Calculations on a neutral Nb vacancy (site 2 of 7) in TaNb7As2P6 (Cm) (32-atom cell) with SG4 yield a DOS within ~0.4 eV of E_F of 0.461 states/eV per atom.
Calculations on the point defect Sn(In) (site 1 of 3) in Ga3In3P2Sb4 (Cm, #8) (1 out of 9) with HSE12 yield a DOS within ~0.4 eV of E_F of 0.094 states/eV per atom.